First-principles data

Within r2SCAN+rVV10, SbBr (P21/m) is found to have a density ρ of 5.06 g cm⁻³, an energy above the convex hull of competing phases of 44 meV/atom and a cohesive energy E_c of 2.54 eV atom⁻¹.

Within DFT (r2SCAN), MgNbFe2P2 (P4/nmm) is found to have a density ρ of 5.80 g cm⁻³, an energy above the convex hull of competing phases of 102 meV/atom, a cohesive energy E_c of 4.62 eV atom⁻¹ and a total density of states (TDOS) at E_F of 0.53 per eV per atom.